DFT results

- methyl-terminated OSG (SiCOH) with Me/Si ≈ 0.67 (Si₂₇C₁₈O₄₅H₅₄ cell), one Ar atom, at the bottleneck of one simulation cell, centered 1.54 Å from the nearest atom of the unperturbed glass, shortest guest–host contact Ar···H 2.60 Å: transition-state theory on r²SCAN+rVV10 (remark: not checked against measurements; the glass is a bond-switching model; uncertain by an order of magnitude or more; a real film may be far more permeable) log10 P at 25 °C for that cell (dilute-gas permeability P in mol/(m·s·Pa)) -18.6, log10 P at 200 °C for that cell (dilute-gas permeability P in mol/(m·s·Pa)) -16.7, log10 P at 400 °C for that cell (dilute-gas permeability P in mol/(m·s·Pa)) -15.7
- hydrogenated amorphous silicon carbonitride (SiCN:H) with 39% H (modelled as Si36N22C28H54), one CH4 molecule, at one cell's bottleneck, in a ring of 12 Si, 5 C and 7 N atoms, centred 1.4 Å from the nearest atom of the undisturbed glass, closest contact H to H 1.85 Å: transition-state theory on r²SCAN+rVV10 (remark: not checked against measurements; the glass is a bond-switching model; uncertain by an order of magnitude or more; a real film may be far more permeable) log10 P at 25 °C for that cell (dilute-gas permeability P in mol/(m·s·Pa)) -48.1, log10 P at 200 °C for that cell (dilute-gas permeability P in mol/(m·s·Pa)) -36.0, log10 P at 400 °C for that cell (dilute-gas permeability P in mol/(m·s·Pa)) -29.9
- a-SiOCN containing 11 at.% H (Si₄₀O₄₀N₁₈C₁₀H₁₄ cell), one Ar atom: transition-state theory on rev-vdW-DF2 on r²SCAN+rVV10 geometries (remark: not checked against measurements; the glass is a bond-switching model; may hold only below about 10^5 Pa; uncertain by an order of magnitude or more; a real film may be far more permeable) log₁₀[P/(mol m⁻¹ s⁻¹ Pa⁻¹)] for the dilute gas at 25 °C, 5-cell median -34.4
- SiO₂ (amorphous), one He atom, passing through a ring of 7 Si and 7 O at one periodic cell's bottleneck, centred 2.12 Å from the nearest atom of the undisturbed structure, closest contact 2.35 Å between He of the gas and O of the glass: transition-state theory on r²SCAN+rVV10 (remark: not checked against measurements; a learned potential made the glass; uncertain by an order of magnitude or more) log10 P at 25 °C for that cell (dilute-gas permeability P in mol/(m·s·Pa)) -16.7, log10 P at 200 °C for that cell (dilute-gas permeability P in mol/(m·s·Pa)) -15.3, log10 P at 400 °C for that cell (dilute-gas permeability P in mol/(m·s·Pa)) -14.6, log10 P at 900 °C for that cell (dilute-gas permeability P in mol/(m·s·Pa)) -13.9
- hydrogenated amorphous silicon nitride (SiN:H) with 20% H (modelled as Si44N62H26), one H2O molecule: transition-state theory on r²SCAN on r²SCAN+rVV10 geometries (remark: not checked against measurements; the glass is a bond-switching model; may hold only below about 10^1 Pa; for the intact gas, which may also react with the glass; may be too low, as a cell with no path isn't counted; uncertain by an order of magnitude or more; a real film may be far more permeable; in some cells the gas reacts beyond the saddle) log₁₀[P/(mol m⁻¹ s⁻¹ Pa⁻¹)] for the dilute gas at 25 °C, 4-cell median -42.3
- a-C:H (36 at.% H, C₉₆H₅₄), one NH3 molecule: transition-state theory on r²SCAN on r²SCAN+rVV10 geometries (remark: not checked against measurements; the glass is a bond-switching model; may hold only below about 10^4 Pa; for the intact gas, which may also react with the glass; uncertain by an order of magnitude or more; a real film may be far more permeable) log₁₀[P/(mol m⁻¹ s⁻¹ Pa⁻¹)] for the dilute gas at 25 °C, 5-cell median -47.7
- amorphous SiO2 with one OH group to six Si (modelled as Si36O75H6), one Ar atom, at one cell's bottleneck, in a ring of 10 Si and 10 O atoms, centred 0.64 Å from the nearest atom of the undisturbed glass, closest contact Ar to H 2.32 Å: transition-state theory on r²SCAN+rVV10 (remark: not checked against measurements; the glass is a bond-switching model; uncertain by an order of magnitude or more; a real film may be far more permeable) log10 P at 25 °C for that cell (dilute-gas permeability P in mol/(m·s·Pa)) -44.6, log10 P at 200 °C for that cell (dilute-gas permeability P in mol/(m·s·Pa)) -33.3, log10 P at 400 °C for that cell (dilute-gas permeability P in mol/(m·s·Pa)) -27.6
- amorphous Si-O-C network in which 9% of the atoms are C and none are H (model stoichiometry Si₄₂C₁₀O₆₄), one NH3 molecule: transition-state theory on rev-vdW-DF2 on r²SCAN+rVV10 geometries (remark: not checked against measurements; the glass is a bond-switching model; may hold only below about 10^-3 Pa; for the intact gas, which may also react with the glass; uncertain by an order of magnitude or more; a real film may be far more permeable; in some cells a lower path may be missing) log₁₀[P/(mol m⁻¹ s⁻¹ Pa⁻¹)] for the dilute gas at 25 °C, 5-cell median -23.9
- borophosphosilicate glass with three B and two P to 14 Si (modelled as Si28B6P4O75), one HF molecule, at one cell's bottleneck, in a ring of 5 Si, 1 B, 1 P and 7 O atoms, centred 2.23 Å from the nearest atom of the undisturbed glass, closest contact H to O 1.66 Å: transition-state theory on r²SCAN+rVV10 (remark: not checked against measurements; the glass is a bond-switching model; for the intact gas, which may also react with the glass; uncertain by an order of magnitude or more; a real film may be far more permeable) log10 P at 200 °C for that cell (dilute-gas permeability P in mol/(m·s·Pa)) -14.0, log10 P at 400 °C for that cell (dilute-gas permeability P in mol/(m·s·Pa)) -14.3, log10 P at 900 °C for that cell (dilute-gas permeability P in mol/(m·s·Pa)) -14.5
- P2O5-SiO2 glass with an atomic ratio Si:P of 8:1 (model composition Si₃₂P₄O₇₄), one CO2 molecule, passing through a ring of 12 Si and 12 O at one periodic cell's bottleneck, centred 2.03 Å from the nearest atom of the undisturbed structure, closest contact 2.42 Å between C of the gas and O of the glass: transition-state theory on r²SCAN+rVV10 (remark: not checked against measurements; the glass is a bond-switching model; uncertain by an order of magnitude or more; a real film may be far more permeable) log10 P at 200 °C for that cell (dilute-gas permeability P in mol/(m·s·Pa)) -21.7, log10 P at 400 °C for that cell (dilute-gas permeability P in mol/(m·s·Pa)) -19.9, log10 P at 900 °C for that cell (dilute-gas permeability P in mol/(m·s·Pa)) -17.9
- hydrogenated amorphous silicon carbide (SiC:H) with 42% H (modelled as Si40C44H60), one triplet O2 molecule, at one cell's bottleneck, centred 1.3 Å from the nearest atom of the undisturbed glass, closest contact O to H 2.06 Å: transition-state theory on r²SCAN+rVV10 (remark: not checked against measurements; the glass is a bond-switching model; the search can miss sites where the gas takes an electron or reacts; uncertain by an order of magnitude or more; a real film may be far more permeable) log10 P at 25 °C for that cell (dilute-gas permeability P in mol/(m·s·Pa)) -28.6, log10 P at 200 °C for that cell (dilute-gas permeability P in mol/(m·s·Pa)) -23.6, log10 P at 400 °C for that cell (dilute-gas permeability P in mol/(m·s·Pa)) -21.0
- a-SiCN:H with 21 at.% H (modeled as Si₄₆N₃₂C₂₆H₂₈), one Kr atom: transition-state theory on r²SCAN on r²SCAN+rVV10 geometries (remark: not checked against measurements; the glass is a bond-switching model; uncertain by an order of magnitude or more; a real film may be far more permeable) log₁₀[P/(mol m⁻¹ s⁻¹ Pa⁻¹)] for the dilute gas at 25 °C, 5-cell median -78.8, log₁₀[P/(mol m⁻¹ s⁻¹ Pa⁻¹)] for the dilute gas at 200 °C, 5-cell median -55.1, log₁₀[P/(mol m⁻¹ s⁻¹ Pa⁻¹)] for the dilute gas at 400 °C, 5-cell median -43.0
- Si₃₀C₁₀O₅₅H₃₀ model of organosilicate glass (SiCOH) with a methyl-to-silicon ratio of 1:3, one CH4 molecule: transition-state theory on PBE0-D3(BJ) on r²SCAN+rVV10 geometries (remark: not checked against measurements; the glass is a bond-switching model; uncertain by an order of magnitude or more; a real film may be far more permeable; in some cells a lower path may be missing) log₁₀[P/(mol m⁻¹ s⁻¹ Pa⁻¹)] for the dilute gas at 25 °C, 5-cell median -25.6, log₁₀[P/(mol m⁻¹ s⁻¹ Pa⁻¹)] for the dilute gas at 200 °C, 5-cell median -21.5, log₁₀[P/(mol m⁻¹ s⁻¹ Pa⁻¹)] for the dilute gas at 400 °C, 5-cell median -19.3
- amorphous Si4O5N2, one H2O molecule: transition-state theory on PBE0-D3(BJ) on r²SCAN+rVV10 geometries (remark: not checked against measurements; a learned potential made the glass; for the intact gas, which may also react with the glass; uncertain by an order of magnitude or more; a real film may be far more permeable; in some cells a lower path may be missing, or the top is approximate, as no saddle converged) log₁₀[P/(mol m⁻¹ s⁻¹ Pa⁻¹)] for the dilute gas at 200 °C, 5-cell median -24.8, log₁₀[P/(mol m⁻¹ s⁻¹ Pa⁻¹)] for the dilute gas at 400 °C, 5-cell median -22.0, log₁₀[P/(mol m⁻¹ s⁻¹ Pa⁻¹)] for the dilute gas at 900 °C, 5-cell median -19.0
- a-SiOₓ (x = 1.75, Si₄₀O₇₀ model), one H2O molecule, passing through a ring of 7 Si and 6 O at one periodic cell's bottleneck, centred 2.37 Å from the nearest atom of the undisturbed structure, closest contact 1.94 Å between H of the gas and O of the glass: transition-state theory on r²SCAN+rVV10 (remark: not checked against measurements; the glass is a bond-switching model; may hold only below about 10^3 Pa; uncertain by an order of magnitude or more; a real film may be far more permeable) log10 P at 25 °C for that cell (dilute-gas permeability P in mol/(m·s·Pa)) -15.5
- carbon-bridged OSG (SiCOH) with bridging CH₂:O = 1:3 (model Si₃₂C₁₆O₄₈H₃₂), one H2O molecule, at the bottleneck of one simulation cell, centered 1.75 Å from the nearest atom of the unperturbed glass, shortest guest–host contact H···O 1.89 Å: transition-state theory on r²SCAN+rVV10 (remark: not checked against measurements; the glass is a bond-switching model; may hold only below about 10^4 Pa; uncertain by an order of magnitude or more; a real film may be far more permeable) log10 P at 25 °C for that cell (dilute-gas permeability P in mol/(m·s·Pa)) -13.0